DFT results

[LAK on r2SCAN geometries] amorphous ternary oxide containing indium and zinc in a mole ratio of 2 to 1, In atom (bonded to 5 O; 3.33 Å from the defect) at interstitial H (charge -1; as H on metal; nearest metals Zn at 1.7 Å, In at 2.0 Å, Zn at 2.5 Å, In at 3.1 Å and In at 3.3 Å) (remark: such values missed their lab check, which had only other elements; a learned potential made the glass; usually not the lowest form at this charge; includes a lasting rearrangement of the glass; the sign means little, as η is near 1): indium-115 quadrupolar coupling C_Q = -164 MHz